CuAgCdGeTe4 [I-4] by PET-OMAD-S (machine-learned potential) -> modulus of rigidity (Hill average) 16.41 GPa, VRH Young's modulus 44.20 GPa, maximum zone-centre vibrational frequency of the computational cell 214.4 cm⁻¹, mixing energy relative to Cu2CdGeTe4 and Ag2CdGeTe4 in the I-42m structure -1.052 meV atom⁻¹, ν (Hill average) 0.347, longitudinal wave velocity of the polycrystalline aggregate 3.397 km/s
Pt9AlGa2 [P-3m1, no. 164] by PET-OMat-S (machine-learned potential) -> modulus of rigidity (Hill average) 72.61 GPa, VRH Young's modulus 195.3 GPa, maximum zone-centre vibrational frequency of the computational cell 223.9 cm⁻¹, mixing energy relative to Pt3Al and Pt3Ga in the Pm-3m structure -0.966 meV atom⁻¹, ν (Hill average) 0.345, longitudinal wave velocity of the polycrystalline aggregate 4.185 km/s
K2PdH6 [Fm-3m, no. 225] by GGA-PBEsol -> modulus of rigidity (Hill average) 9.13 GPa, VRH Young's modulus 23.16 GPa, elastic tensor component C11 28.56 GPa, elastic tensor component C12 10.74 GPa, elastic tensor component C44 9.27 GPa
SrCaRh4Sn4 [Cmmm, no. 65] by PET-MAD-S 1.6 (machine-learned potential) -> modulus of rigidity (Hill average) 30.81 GPa, VRH Young's modulus 81.59 GPa, maximum zone-centre vibrational frequency of the computational cell 224.8 cm⁻¹, mixing energy relative to SrRh2Sn2 and CaRh2Sn2 in the I4/mmm structure 2.256 meV atom⁻¹, ν (Hill average) 0.324, longitudinal wave velocity of the polycrystalline aggregate 3.960 km/s
InAl5P6 [R3, no. 146] by GFN1-xTB (tight binding) -> modulus of rigidity (Hill average) 33.06 GPa, VRH Young's modulus 85.54 GPa, elastic tensor component C11 116.9 GPa, elastic tensor component C12 50.63 GPa, elastic tensor component C13 37.23 GPa, elastic tensor component C33 138.0 GPa
ZrTiTe4Br4 [C2] by MACE-MPA-0+D3(BJ) (machine-learned potential) -> modulus of rigidity (Hill average) 12.81 GPa, VRH Young's modulus 32.50 GPa, ν (Hill average) 0.268
TiGaB [P-6m2, no. 187] by MACE-MPA-0 (machine-learned potential) -> modulus of rigidity (Hill average) 110.2 GPa, VRH Young's modulus 265.9 GPa, elastic tensor component C11 404.1 GPa, elastic tensor component C12 168.3 GPa, elastic tensor component C13 78.30 GPa, elastic tensor component C33 138.2 GPa
Hf4PtCu [P4/mmm, no. 123] by SevenNet-0 (machine-learned potential) -> modulus of rigidity (Hill average) 25.50 GPa, VRH Young's modulus 72.03 GPa, elastic tensor component C11 169.6 GPa, elastic tensor component C12 125.8 GPa, elastic tensor component C13 120.0 GPa, elastic tensor component C33 163.5 GPa
CSi11 [Pmm2, no. 25] by PET-OMAD-S (machine-learned potential) -> modulus of rigidity (Hill average) 56.59 GPa, VRH Young's modulus 142.2 GPa, ν (Hill average) 0.257, Vickers hardness predicted by an empirical model 8.545 GPa, longitudinal wave velocity of the polycrystalline aggregate 8.385 km/s, S-wave velocity of the polycrystalline material 4.798 km/s
CoAlRuCu [I4/mmm, no. 139] by PET-OMat-S (machine-learned potential) -> modulus of rigidity (Hill average) 54.56 GPa, VRH Young's modulus 146.6 GPa, maximum zone-centre vibrational frequency of the computational cell 334.1 cm⁻¹, ν (Hill average) 0.344
Ba2HfMnO6 [Fm-3m, no. 225] by HISS (remark: not the ground state) -> modulus of rigidity (Hill average) 126.3 GPa, VRH Young's modulus 310.4 GPa, elastic tensor component C11 354.9 GPa, elastic tensor component C12 108.5 GPa, elastic tensor component C44 128.4 GPa, largest atomic spin magnetic moment 2.788 μ_B
AlAsSe3 [C2/m] by rVV10 -> modulus of rigidity (Hill average) 9.45 GPa, VRH Young's modulus 25.04 GPa, ν (Hill average) 0.325
Sr2CdO3 [Imm2, no. 44] by GGA-PBEsol -> modulus of rigidity (Hill average) 55.29 GPa, VRH Young's modulus 139.9 GPa, ν (Hill average) 0.265, longitudinal wave velocity of the polycrystalline aggregate 5.374 km/s, S-wave velocity of the polycrystalline material 3.039 km/s
MgY3C [Pm-3m, no. 221] by GGA-PBEsol -> modulus of rigidity (Hill average) 35.01 GPa, VRH Young's modulus 89.86 GPa, elastic tensor component C11 103.1 GPa, elastic tensor component C12 52.09 GPa, elastic tensor component C44 43.29 GPa, orientationally averaged unscreened plasma frequency 2.324 eV
BaSrPd2Zn2 [P-3m1] by PET-OMAD-S (machine-learned potential) -> modulus of rigidity (Hill average) 19.91 GPa, VRH Young's modulus 52.91 GPa, elastic tensor component C11 92.68 GPa, elastic tensor component C12 58.23 GPa, elastic tensor component C13 31.56 GPa, elastic tensor component C33 59.91 GPa
InGaAl2Sb4 [P-42m, no. 111] by PET-OMat-S+D3(BJ) (machine-learned potential) -> modulus of rigidity (Hill average) 24.68 GPa, VRH Young's modulus 63.28 GPa, elastic tensor component C11 69.98 GPa, elastic tensor component C12 37.60 GPa, elastic tensor component C13 37.67 GPa, elastic tensor component C33 69.77 GPa